Crystal, Case, Method, Remark, Result
HCl-induced splitting of GeH2(OH)-SGeH3 (GeS2 model cluster) at its Ge–S bond under aqueous conditions, "3 further explicit waters, etchant at 1 mol/L, its parts already together, direct path with no adduct", r2SCAN-D4/SMD//B3LYP-D4, this method missed its lab check, "ΔG of the reactant complex vs. separated reactants (25 °C) 13.0 kJ/mol; relative free energy of the TS (Ge-Cl formation, Ge-S cleavage and H transfer, separated reactants = 0, 25 °C) 56.7 kJ/mol; relative Gibbs energy of the post-reaction complex (25 °C, separated reactants as zero) 30.3 kJ/mol"
gaseous TMCTS⁺, "doublet, cation of: 2,4,6,8-tetramethylcyclotetrasiloxane", ωB97X-D3(BJ), -, minimum bond length d_min(Si–O) 1.572 angstrom; maximum Si–O bond length 1.698 angstrom
Na2Si2O5 in the amorphous state, "reaction Si-O + H2O → Si-OH + H-O of one molecule with one Si-O bond, at one 1.58 Å bond picked as typical, with the attacked Si bonded to 4 O, and the leaving O to 1 Si and 3 Na at angles of 92°, 108° and 132° to the bond", r2SCAN+rVV10, "barely checked against measurements; a learned potential made the glass; other bonds change too; probably about 0.2 eV too low, to judge by coupled cluster on molecules; the search is unsure in glasses with a metal; the attacked bond doesn't fully break", E_TS (vs. free gas + empty glass) 0.97 eV
"bare (010) surface of NiSi (space group Pnma, b < a and b < c)", "C atom (in C4H10Al; bonded to 3 H and C; one of 2 alike) of reacted AlEt3 (split into C4H10Al (on Ni) and C2H5 (on Si)), coverage 0.89 per nm²", r2SCAN on r2SCAN+rVV10 geometries, "the thin slab distorts; the surface is metastable, as it has a lower form; other products may be lower", "ground-state QTAIM charge of C 0.05 e; QTAIM charge of C in the presence of the core hole, including the hole's charge -1.07 e; Bader electron gain ΔN of the adsorbate in response to core ionization (overestimates the transferred charge) 0.43; range of initial-state C 1s core-level shifts among like atoms (max − min) 0.33 eV"